compound & symmetry & system & theory & remark & result & measured \\
\hline
ordered CdSe$_{0.4}$Te$_{0.6}$ & Cm & - & HSE06@PBE & - & computed energy band gap 1.18 eV & CdSe0.4Te0.6 (alloy): band gap 1.32 eV (minimum of gap versus composition) \\
iron selenide FeSe & - & 2D sheet, biaxial in-plane strain ε = +1% & PBEsol & doubtful & N(E) within ~0.2 eV of E$_{F}$ 0.658 states/eV per atom; E$_{strain}$ 1.843 meV atom⁻¹; mean in-plane stress (σ$_{xx}$ + σ$_{yy}$)/2 (negative in compression) 0.861 N/m & - \\
rock-salt LaAs & - & - & PBE & without LO-TO splitting & highest Γ-point phonon frequency 122 cm^-1 & - \\
rock-salt CdTe & Fm-3m & +0.5% biaxial strain in the (001) plane & PBEsol & - & mass per unit volume 7.386 g/cc; average nearest-neighbor distance ⟨d$_{NN}$⟩ 2.983 Å; shortest center-to-vertex distance in the Cd coordination polyhedron 2.983 Å; longest Cd bond length in the first coordination shell 3.007 Å; lattice strain perpendicular to the (001) planes -0.328 % & unstrained CdTe (F-43m): density 5.85 g/cm³ (polycrystal, hot-pressed) \\
hexagonal VB$_{2}$ & - & uniaxially strained by +1.6% along [1$\bar{1}$00], zero transverse strain & PET-OMat-S (machine-learned potential) & - & E$_{strain}$ 3.992 meV atom⁻¹; uniaxial stress (+ tensile, − compressive) 10.03 GPa & - \\
ordered Nb$_{0.5}$Ta$_{0.5}$ & Cmmm & in the NbW lattice & PBE & - & bulk modulus K 237 GPa & - \\
MgAl$_{5}$ intermetallic & P2/m & - & LDA (VWN) & doubtful: the k-mesh, or the interpolation on it, may be too coarse & N(E) within ~0.2 eV of E$_{F}$ 0.398 states/eV per atom & - \\
MnFe2 & P-3m1 & -0.75% biaxial strain in the (0001) plane & WC & - & N(E) within ~0.2 eV of E$_{F}$ 1.290 states/eV per atom; mean magnitude of the group velocity on the Fermi surface 2.697 10⁵ m/s; spin polarisation near the Fermi level 51.19 %; maximum local spin moment 2.049 μB & - \\